## single Co adatom on the Mo(110) surface alloy with 25 at.% Cu in the outermost layer
DFT-PBEsol results
remark: the same calculation in r2SCAN+rVV10 missed its lab check on metal adatoms; functionals disagree on its spin; the added element's arrangement is assumed
adsorption energy referenced to the isolated gas-phase atom (negative if bound): -5.102 eV

## the reactant complex of the gas-phase ligand exchange SnCl2 + Si(CH3)3(N(CH3)2) → Sn(N(CH3)2)Cl + SiCl(CH3)3, singlet
ωB97M-V//ωB97X-D3(BJ) results
remark: not checked against measurements
enthalpy relative to the separated reactants at 298 K: -98.7 kJ/mol